First-principles data

PBEsol run on NaBa2O6Cl (Fm-3m, No. 225) finished: shear modulus (Hill average) = 53.88 GPa, Young's modulus (Hill average) = 136.0 GPa, elastic constant C11 = 161.9 GPa, elastic constant C12 = 62.20 GPa, elastic constant C44 = 56.76 GPa
PET-OMAD-S (machine-learned potential) run on GeSi8C3 (P3m1) finished: shear modulus (Hill average) = 56.72 GPa, Young's modulus (Hill average) = 145.7 GPa, elastic constant C11 = 153.0 GPa, elastic constant C12 = 61.92 GPa, elastic constant C13 = 87.97 GPa, elastic constant C33 = 292.8 GPa
SevenNet-l3i5+D3(BJ) (machine-learned potential) run on ordered In0.8Ga0.2P (I-4, No. 82) finished: shear modulus (Hill average) = 35.18 GPa, Young's modulus (Hill average) = 88.66 GPa, elastic constant C11 = 102.9 GPa, elastic constant C12 = 38.20 GPa, elastic constant C13 = 43.19 GPa, elastic constant C33 = 99.12 GPa
SevenNet-0 (machine-learned potential) run on Rb2Li2SeTe (P4mm, No. 99) finished: shear modulus (Hill average) = 9.36 GPa, Young's modulus (Hill average) = 23.55 GPa, elastic constant C11 = 30.17 GPa, elastic constant C12 = 9.96 GPa, elastic constant C13 = 11.86 GPa, elastic constant C33 = 20.56 GPa